AlBaInPt (Cm) by HSE06 → computed energy band gap 0.00 eV
AlGeMn (I4mm), in the MnAlSi lattice by LDA (remark: without LO-TO splitting) → top zone-centre optical mode 437 cm⁻¹
Ga2AlSb3 (Cmc21) by PET-OMat-S (machine-learned potential) → atomic volume 30.1 Å^3/atom
BrI₂Rb₃ (P-3m1) by HSE06 → computed smallest valence-to-conduction band gap at the same k-point 4.759 eV
ordered In₁.₅Ga₁.₅N₂As (P3m1) by r2SCAN → mass density 6.220 g cm⁻³, average nearest-neighbor distance 2.126 Å, cell parameter a 3.612 Å, lattice parameter c 17.95 Å, ⟨d⟩ from the N site to its 4 NNs 2.121 Å
CuPtCd4 (P4/mmm) by HSE06 → computed energy band gap 0.00 eV
RbNiH (Cmcm) by r2SCAN → net magnetization 0.04 Bohr magnetons per atom
LaCu2BiO2Se2 (P4mm), +0.5% biaxial strain in the (100) plane by r²SCAN+D3(BJ) → atomic volume 17.5 Å^3/atom
AlCs₂H₅ (P4/mmm) by mTASK → hole effective mass (harmonic mean over directions) 1.812 mₑ
CsH₂P (Imm2) by PET-MAD-S 1.6 (machine-learned potential) → atomic volume 26.4 Å^3/atom
Al₂MoPt (P4/mmm), -3% biaxial (001) strain at constant perpendicular cell length by PBEsol (remark: without LO-TO splitting) → top zone-centre optical mode 399 cm⁻¹
F₆HgSi (R-3) by r2SCAN → ε(0) 6.8
Br₆PtRa (R-3m) by optB86b-vdW → hole effective mass (harmonic mean over directions) 1.199 mₑ
BaAg2Br8 (I422), +1% uniaxial strain along [110] by PBEsol → computed energy band gap 0.00 eV
ordered Zn₀.₅Hg₀.₅TiO₃ (R3) by MS2 (remark: doubtful: it includes the strain energy of another functional's geometry) → heat of formation -2.18 eV atom⁻¹
CaLaPt₄ (Immm) by r²SCAN+SOC → electronic density of states near the Fermi level (within about 0.2 eV) 0.673 states/eV per atom
Hf₂PtV (Fm-3m) by WC → electronic density of states near the Fermi level (within about 0.2 eV) 0.931 states/eV per atom, average Fermi velocity 2.799 10⁵ m/s, spin polarization P close to the Fermi level -58.88 %, highest spin moment of any atom 1.108 μ_B
BiLi₂O₆Ta (R3), ε_biax = +1% in the (0001) plane by M06-HF → computed energy band gap 9.23 eV
NSc₂ (P-3m1) by PBEsol → heat of formation -1.36 eV atom⁻¹
BeO₂Rb₂ (I4/mmm) by GW (G0W0@HSE06) → computed energy band gap 5.35 eV
Br₆NaRb₂Rh (P-3m1) by r2SCAN → electron effective mass m* 1.11 mₑ
BaO₈Si₂Sr₂Zn (P-3m1), ε_biax = -1.5% in the (11-20) plane by PBEsol → computed energy band gap 4.65 eV
MgO₃V (Cmcm), ε_biax = +0.8% in the (100) plane by HSE06 (remark: without LO-TO splitting) → top zone-centre optical mode 1009 cm⁻¹
AgI₆Sr (P-1) by LDA (remark: doubtful: it relaxed to a cell whose proportions differ from the given one's by over 8%) → heat of formation -1.26 eV atom⁻¹
BiSb₂ScSe₂Te₄ (Pm), +1.5% biaxial (010) strain at constant perpendicular cell length by DD-RSH-CAM → computed energy band gap 0.95 eV
Al₄NbRh₂Ru₄Ti (C2/m) by r2SCAN → heat of formation -0.87 eV atom⁻¹
Al₂GeO₆Zn (R3) by BLYP → atomic volume 9.7 Å^3/atom
NaGdSe2 (R-3m), -2.4% biaxial strain in the (0001) plane, other dimensions held by BLYP+U → net magnetization 1.75 Bohr magnetons per atom
AsCa₃I₂MgP (Pm) by PET-MAD-S 1.6+D3(BJ) (machine-learned potential) → compression modulus 33 GPa
GaLa₂Si₂ (P4/mbm) by PBEsol → G_Hill 40.67 GPa, E_Hill 100.9 GPa, elastic tensor component C11 76.96 GPa, elastic tensor component C12 43.13 GPa, elastic tensor component C13 60.63 GPa, elastic tensor component C33 145.5 GPa
Cu₂O₃Pb (Cmmm) by r²SCAN-L → heat of formation -0.83 eV atom⁻¹
As₂In₃P (I-4m2) by PBEsol → heat of formation -0.19 eV atom⁻¹